DFT results

PBEsol+DMFT gives CoSn in Cmcm a largest local d moment surviving at long times in the paramagnet of 0.258 Bohr magnetons, a largest instantaneous d-electron local moment of 1.393 Bohr magnetons and a quasiparticle mass renormalisation of 1.522.
PBEsol+DMFT predicts that TiAs in P4/nmm has a largest local d moment surviving at long times in the paramagnet of 0.189 Bohr magnetons, a largest instantaneous d-electron local moment of 1.621 Bohr magnetons and a quasiparticle mass renormalisation of 1.223.
PBEsol+DMFT predicts that CoAu₂CuSn₂ in Immm (-0.75% uniaxial strain along [100]) (remark: not the ground state) has a largest local d moment surviving at long times in the paramagnet of 0.583 Bohr magnetons, a largest instantaneous d-electron local moment of 1.481 Bohr magnetons and a quasiparticle mass renormalisation of 1.653.
PBEsol+DMFT predicts that L21 NbRu₂Al (-0.8% uniaxial strain along [001]) has a largest local d moment surviving at long times in the paramagnet of 0.027 Bohr magnetons and a largest instantaneous d-electron local moment of 1.650 Bohr magnetons.
PBEsol+DMFT gives PtCo3Si4 in R3 a largest local d moment surviving at long times in the paramagnet of 0.095 Bohr magnetons, a largest instantaneous d-electron local moment of 1.321 Bohr magnetons and a quasiparticle mass renormalisation of 1.222.
PBEsol+DMFT predicts that TiMnTe4 in P-3m1 (at 1 GPa) has a largest local d moment surviving at long times in the paramagnet of 3.034 Bohr magnetons and a largest instantaneous d-electron local moment of 3.278 Bohr magnetons.
PBEsol+DMFT gives L12 MnNi₃ (-0.8% biaxial strain in the (001) plane) a largest local d moment surviving at long times in the paramagnet of 3.418 Bohr magnetons and a largest instantaneous d-electron local moment of 3.604 Bohr magnetons.
PBEsol+DMFT predicts that La₂PdZnAs₂O₂ in P-4m2 (+2.4% biaxial strain in the (110) plane, other dimensions held) has a largest local d moment surviving at long times in the paramagnet of 0.061 Bohr magnetons, a largest instantaneous d-electron local moment of 0.770 Bohr magnetons and a quasiparticle mass renormalisation of 1.026.
PBEsol+DMFT predicts that CaMgNi₄ in F-43m has a largest local d moment surviving at long times in the paramagnet of 0.146 Bohr magnetons, a largest instantaneous d-electron local moment of 0.965 Bohr magnetons and a quasiparticle mass renormalisation of 1.658.
PBEsol+DMFT predicts that CoMo in Pm-3m (remark: not the ground state) has a largest local d moment surviving at long times in the paramagnet of 1.021 Bohr magnetons, a largest instantaneous d-electron local moment of 1.830 Bohr magnetons and a quasiparticle mass renormalisation of 2.407.
PBEsol+DMFT predicts that HfNbNiSi₃ in Amm2 has a largest local d moment surviving at long times in the paramagnet of 0.080 Bohr magnetons, a largest instantaneous d-electron local moment of 1.728 Bohr magnetons and a quasiparticle mass renormalisation of 1.139.
PBEsol+DMFT predicts that ZrRh₂Cu in Fm-3m has a largest local d moment surviving at long times in the paramagnet of 0.062 Bohr magnetons, a largest instantaneous d-electron local moment of 1.177 Bohr magnetons and a quasiparticle mass renormalisation of 1.081.
PBEsol+DMFT gives ilmenite NiTiO3 in R-3 (+1.5% uniaxial strain along [1-100]) (remark: not the ground state) a largest local d moment surviving at long times in the paramagnet of 1.857 Bohr magnetons and a largest instantaneous d-electron local moment of 1.900 Bohr magnetons.
PBEsol+DMFT predicts that Ti₂CGe MAX phase in P6₃/mmc (+1% biaxial strain in the (10-10) plane) has a largest local d moment surviving at long times in the paramagnet of 0.072 Bohr magnetons, a largest instantaneous d-electron local moment of 1.563 Bohr magnetons and a quasiparticle mass renormalisation of 1.108.
PBEsol+DMFT predicts that RhAl₂ in Cmcm has a largest local d moment surviving at long times in the paramagnet of 0.024 Bohr magnetons, a largest instantaneous d-electron local moment of 1.125 Bohr magnetons and a quasiparticle mass renormalisation of 1.041.
PBEsol+DMFT predicts that TiAgIn in F-43m has a largest local d moment surviving at long times in the paramagnet of 0.076 Bohr magnetons and a largest instantaneous d-electron local moment of 1.701 Bohr magnetons.
PBEsol+DMFT predicts that CoNi₃F₄Br₄ in Cm (remark: not the ground state) has a largest local d moment surviving at long times in the paramagnet of 2.913 Bohr magnetons and a largest instantaneous d-electron local moment of 2.928 Bohr magnetons.
PBEsol+DMFT predicts that RhCuTe₄ in P2/m (+1.6% uniaxial strain along [100]) has a largest local d moment surviving at long times in the paramagnet of 0.027 Bohr magnetons, a largest instantaneous d-electron local moment of 1.145 Bohr magnetons and a quasiparticle mass renormalisation of 1.021.
PBEsol+DMFT predicts that Fe₂As in P4/nmm has a largest local d moment surviving at long times in the paramagnet of 2.365 Bohr magnetons and a largest instantaneous d-electron local moment of 2.647 Bohr magnetons.
PBEsol+DMFT predicts that YMn₂Si₂ in Fmmm has a largest local d moment surviving at long times in the paramagnet of 2.121 Bohr magnetons and a largest instantaneous d-electron local moment of 2.723 Bohr magnetons.
PBEsol+DMFT predicts that La₂Pd₂PBiO₂ in P4mm has a largest local d moment surviving at long times in the paramagnet of 0.029 Bohr magnetons, a largest instantaneous d-electron local moment of 0.760 Bohr magnetons and a quasiparticle mass renormalisation of 1.018.
PBEsol+DMFT predicts that TiIrGe in F-43m has a largest local d moment surviving at long times in the paramagnet of 0.266 Bohr magnetons, a largest instantaneous d-electron local moment of 1.562 Bohr magnetons and a quasiparticle mass renormalisation of 1.133.
PBEsol+DMFT gives Mg₄TiAg in P4/mmm (on the lattice of Mg4ScAg) a largest local d moment surviving at long times in the paramagnet of 1.012 Bohr magnetons, a largest instantaneous d-electron local moment of 2.038 Bohr magnetons and a quasiparticle mass renormalisation of 1.754.
PBEsol+DMFT predicts that MnPd₂In in Fm-3m (+1.5% biaxial strain in the (001) plane, other dimensions held) has a largest local d moment surviving at long times in the paramagnet of 4.047 Bohr magnetons and a largest instantaneous d-electron local moment of 4.121 Bohr magnetons.
PBEsol+DMFT gives ordered Cs₀.₅Rb₁.₅CuO₂ in Amm2 a largest local d moment surviving at long times in the paramagnet of 0.850 Bohr magnetons and a largest instantaneous d-electron local moment of 0.988 Bohr magnetons.
PBEsol+DMFT predicts that V₂S₃ in R-3c (at 6 GPa) has a largest local d moment surviving at long times in the paramagnet of 0.571 Bohr magnetons, a largest instantaneous d-electron local moment of 1.942 Bohr magnetons and a quasiparticle mass renormalisation of 1.716.
PBEsol+DMFT gives MnCo₂InGa₂ in I4/mmm a largest local d moment surviving at long times in the paramagnet of 2.893 Bohr magnetons and a largest instantaneous d-electron local moment of 3.196 Bohr magnetons.
PBEsol+DMFT gives CrNb₂CN₂ in Immm (-3% biaxial strain in the (010) plane) a largest local d moment surviving at long times in the paramagnet of 1.989 Bohr magnetons and a largest instantaneous d-electron local moment of 2.562 Bohr magnetons.
PBEsol+DMFT predicts that CoSi in Pnma (+2.4% biaxial strain in the (001) plane) has a largest local d moment surviving at long times in the paramagnet of 0.223 Bohr magnetons, a largest instantaneous d-electron local moment of 1.349 Bohr magnetons and a quasiparticle mass renormalisation of 1.487.
PBEsol+DMFT predicts that ordered Zr₀.₅Ti₀.₅Ir₃ in P4/mmm has a largest local d moment surviving at long times in the paramagnet of 0.014 Bohr magnetons, a largest instantaneous d-electron local moment of 1.558 Bohr magnetons and a quasiparticle mass renormalisation of 1.011.
PBEsol+DMFT predicts that Lu3FeSb in P4/mmm (on the lattice of La3FeSb) has a largest local d moment surviving at long times in the paramagnet of 0.447 Bohr magnetons, a largest instantaneous d-electron local moment of 1.723 Bohr magnetons and a quasiparticle mass renormalisation of 1.246.
PBEsol+DMFT gives cubic BaFeO₃ (at 1.5 GPa) a largest local d moment surviving at long times in the paramagnet of 3.797 Bohr magnetons and a largest instantaneous d-electron local moment of 3.955 Bohr magnetons.